Calculated properties

crystal, symmetry, system, expt., theory, remark, net spin moment [μB/atom]
UGeSe, I4/mmm, "[001] axis strained by +1.5%, remaining dimensions unchanged", -, PBEsol, -, 0.63
Mg2NiO3, P-3m1, -, -, PBEsol+SOC, -, 0.33
TiCoPtZn, F-43m, -, -, r²SCAN+SOC, not the ground state, 0.26
EuIrPb, P4/nmm, at 4 GPa, -, PBEsol, -, 2.28
Mn2NiZnC, P4/mmm, ↑↑↓ spin order, -, WC, -, 0.27
rhombohedral BFO, -, -, "BiFeO3 (perovskite): saturation moment per atom 0.01 μB (in a saturating field, 5 K, weak ferromagnetism of canted antiferromagnet, epitaxial film, SQUID magnetometry)", vdW-DF-cx, -, 0.00
KTiSe2, C2/c, constrained to the RbTiSe2 lattice, -, PBEsol, -, 0.25
NbFeBC, P4/nmm, -, -, PBEsol, -, 0.38